Computed values

At the DFT-HSE06 level, a neutral Sn vacancy (site 2 of 3) in MgLa2Sn8 [P4/mmm] (33-atom cell) shows a DOS within ~0.4 eV of EF of 0.459 states/eV per atom. At the TM level, a neutral hafnium self-interstitial in orthorhombic HfPd₈Al₂ [Immm] (calculated in a cell of 33 atoms) shows a DOS within ~0.4 eV of EF of 0.310 states/eV per atom. At the DFT-r2SCAN level, a neutral yttrium self-interstitial in tetragonal Y₂Ni₄CuAs₃ [P4̄m2] (calculated in a cell of 30 atoms) shows a DOS within ~0.4 eV of EF of 0.469 states/eV per atom. At the DFT-HSE06 level, a neutral nickel antisite on the aluminum site (10-fold site) in monoclinic MgNi₄Al₈ [C2/m] (calculated in a cell of 26 atoms) shows a DOS within ~0.4 eV of EF of 0.279 states/eV per atom. At the DFT-HSE06 level, a neutral vacant titanium site (site 2 of 4) in monoclinic Ti₄Nb₃ [P2₁/m] (calculated in a cell of 28 atoms) shows a DOS within ~0.4 eV of EF of 0.953 states/eV per atom. At the HSEsol level, a lithium-on-palladium substitution in tetragonal Ti₂Pd₂Ni₂InAl [P4̄m2] (1 in every 8 substituted) shows a DOS within ~0.4 eV of EF of 0.518 states/eV per atom. At the DFT-r2SCAN level, an indium-on-silver substitution in cubic AgCu₂ [Fd3̄m] (1 in every 8 substituted) shows a DOS within ~0.4 eV of EF of 0.313 states/eV per atom. At the DFT-HSE06 level, Ta substituting for Sc (next to 2 Hf, 9 Sc and 1 Zr) in Sc8Hf2Zr [P-1] (1 in 24) shows a DOS within ~0.4 eV of EF of 1.049 states/eV per atom. According to DFT-PBEsol, CoNi4Cu3 [P3m1] has a DOS within ~0.4 eV of EF of 1.125 states/eV per atom, a spin polarisation near the Fermi level of -55.66 % and a highest spin magnetic moment among all atomic sites of 1.661 Bohr magnetons. According to DFT-r2SCAN, a neutral vacant magnesium site in hexagonal Mg₂RhAl₃ [P6₃/mmc] (calculated in a cell of 36 atoms) has a DOS within ~0.4 eV of EF of 0.396 states/eV per atom. At the DFT-HSE06 level, a silver-on-copper substitution in monoclinic La₂Cu₂Ga [C2/m] (1 in every 14 substituted) (remark: doubtful: the cells may differ in a second way, such as a distortion that only some of them made, so their differences needn't come from the stated change) shows a DOS within ~0.4 eV of EF of 0.642 states/eV per atom. At the BEEF-vdW level, a cobalt-on-iron substitution in orthorhombic MnFeGe [Pmmn] (1 in every 8 substituted) shows a DOS within ~0.4 eV of EF of 0.632 states/eV per atom, a spin polarisation near the Fermi level of -45.15 %, a total spin moment per cell of 39.61 Bohr magnetons and a highest spin magnetic moment among all atomic sites of 2.980 Bohr magnetons.